Computed values

DFT (PBEsol) run on Al4CO4 (Cmc21), +1% uniaxial strain along [100], other dimensions held finished: median of the optical transition energies = 8.700 eV, energy relative to the unstrained structure = 0.980 meV atom⁻¹, σ (uniaxial, tension positive) = 2.779 GPa
rev-vdW-DF2 run on Ga5H9 (I4mm), at 1 GPa finished: median of the optical transition energies = 4.606 eV